PbMgS2 (space group P3m1) (at 2 GPa) was studied in r²SCAN, where its (V − V0)/V0 equals -4.374 %.
TiZrPtS6 (space group P3m1) (at 1 GPa) was studied in r2SCAN+D3(BJ), where its (V − V0)/V0 equals -2.576 %.
Within GGA-PBEsol, Ti2CoAl5 (space group #123) (pressurized to 4.5 GPa) is found to have a (V − V0)/V0 of -3.329 %.
Within GGA-PBEsol, V3FeCo4 (space group I4/mmm) (at 7.5 GPa) is found to have a (V − V0)/V0 of -2.785 %.
Within r²SCAN, IrPd2 (space group I4/mmm) (at 4 GPa) is found to have a (V − V0)/V0 of -1.601 %.
LaTaO4 (space group #88) (pressurized to 20 GPa) was studied in r²SCAN, where its (V − V0)/V0 equals -12.76 %.
2H-WTe2 (space group P63/mmc) (at 3 GPa) was studied in r2SCAN+rVV10, where its (V − V0)/V0 equals -6.233 %.
Sr2OTe (space group P4/nmm) (at 6 GPa) was studied in HSE, where its (V − V0)/V0 equals -9.769 %.
Sc2GeO4 (space group R-3m) (at 6 GPa) was studied in r²SCAN, where its (V − V0)/V0 equals -8.311 %.
Within r²SCAN, WAl2 (space group #181) (pressurized to 6 GPa) is found to have a (V − V0)/V0 of -3.241 %.
CO2 (space group #136) (pressurized to 6 GPa) was studied in r2SCAN+rVV10 (remark: doubtful), where its (V − V0)/V0 equals -21.52 %.
Within HSE, MgCdPbHgSe4 (space group #82) (pressurized to 3 GPa) is found to have a (V − V0)/V0 of -5.732 %.
Within r²SCAN, Ga4NP3 (space group P3m1) (at 3 GPa) is found to have a (V − V0)/V0 of -2.832 %.
Al3B5N8 (space group P-6m2) (at 4 GPa) was studied in r2SCAN+D3(BJ), where its (V − V0)/V0 equals -10.68 %.
Within r²SCAN, Ag3InAl2Se6 (space group #82) (pressurized to 4 GPa) is found to have a (V − V0)/V0 of -6.002 %.
Te2Se (space group #160) (pressurized to 0.5 GPa) was studied in HSE06+D3, where its (V − V0)/V0 equals -2.426 %.
Within r2SCAN+D3(BJ), C34H28N4 (space group #12) (pressurized to 1.5 GPa) (remark: doubtful: two programs disagree under rVV10) is found to have a (V − V0)/V0 of -9.509 %.
Sn3Si3C4Ge2 (space group #156) (pressurized to 2 GPa) was studied in r2SCAN+rVV10, where its (V − V0)/V0 equals -2.175 %.
ScGe3BiTe6 (space group #160) (pressurized to 6 GPa) was studied in r2SCAN+rVV10, where its (V − V0)/V0 equals -12.00 %.
gamma-glycine (C2H5NO2) (pressurized to 2 GPa) was studied in HSE06+D3, where its (V − V0)/V0 equals -5.777 %.
Within r²SCAN, Bi2Si3O9 (space group #176) (pressurized to 4 GPa) is found to have a (V − V0)/V0 of -5.272 %.
Within HSE, Hg2Zn3Se4Te (space group #160) (pressurized to 4 GPa) is found to have a (V − V0)/V0 of -6.236 %.
Within HSE06+D3, Sn2PtS3Se3 (space group #156) (pressurized to 1.5 GPa) is found to have a (V − V0)/V0 of -5.471 %.
palmierite-type Ba3Nb2O8 (pressurized to 4.5 GPa) was studied in HSE, where its (V − V0)/V0 equals -5.671 %.